Rh-Pt-Au-Zn compound Rh3Pt3Au2Zn4 (space group I4/mmm) by GGA-PBEsol => volume 14.2 Å³/atom
LiAs3O8 (space group C2/m) by r2SCAN meta-GGA => lattice constant a 7.928 Å
Sr2As2O2Te3 (space group C2/m) by r²SCAN+D4 (remark: doubtful: it includes the strain energy of another functional's geometry) => formation energy -1.44 eV/atom
Pd-Ni-In compound PdNi2In (space group P4/mmm) by HSE06 hybrid DFT (remark: doubtful: it relaxed to a cell whose proportions differ from the given one's by over 8%) => volume 14.7 Å³/atom
Sc-Fe-Ga compound ScFeGa5 (space group P4/mmm) by WC => volume 15.8 Å³/atom
Hf-Mo compound Hf2Mo (space group C2/m) by r2SCAN meta-GGA => mean distance from the Hf site to its 14 nearest neighbours 3.174 Å
K3HCl2 (space group P-3m1), -1.5% uniaxial strain along [11-20] by r2SCAN meta-GGA => volume 28.4 Å³/atom
MgS (magnesium sulphide) (space group P42/mnm), ε_biax = -2% in the (110) plane by DSH => calculated smallest direct gap 5.584 eV
Ir3Zn (space group P4/mmm) by r2SCAN meta-GGA => lowest optical phonon at the zone centre (negative if imaginary) 102.7 cm⁻¹
silver cadmium thorium telluride Ag2CdThTe4 (space group P2/m) by r²SCAN+SOC => electron effective mass 0.31 m_e
Ag2SrBaS2Se (space group Cm), pressure: 1 GPa by r2SCAN meta-GGA => lattice constant a 14.65 Å, lattice constant b 4.379 Å, lattice constant c 6.070 Å, density 5.242 g/cm³, mean distance to the nearest neighbour 2.687 Å, shortest distance from Se to its first shell of neighbours 2.677 Å
Ti-Mg compound Ti2Mg (space group C2/m) by HSEsol (remark: doubtful: the average over energy may be far from the value at the Fermi level itself, and can even change the other way) => density of states within about 0.4 eV of the Fermi level 0.442 states/eV per atom
Na2ZnO2 (space group R-3m), on the lattice of Na2NiO2 by r2SCAN meta-GGA (remark: without LO-TO splitting) => highest zone-center phonon 444 cm-1
VHfSi2O7 (space group C2) by HISS (remark: without LO-TO splitting) => highest zone-center phonon 1210 cm-1
rhombohedral nickel carbide, ε_[11-20] = +1%, uniaxial by r2SCAN meta-GGA => lowest optical phonon at the zone centre (negative if imaginary) 132.0 cm⁻¹
ordered InP0.2Sb0.8 (space group R3m) by r2SCAN meta-GGA => lowest optical phonon at the zone centre (negative if imaginary) 26.89 cm⁻¹